Simulation summary

Calculations on a (110) slab of Al1 Fe2 Ti1 in Fm-3m, cubic (8.1 Å thick layer) with TM (remark: doubtful) yield a magnetic moment of 0.4 μB per atom.

Calculations on the Cl_O defect (5-fold site) in Ba2 O6 Y1 Zr1 in C2/m, monoclinic (1 in every 18 substituted) with SevenNet-0 (machine-learned potential) yield an energy of substitution of -0.3 eV.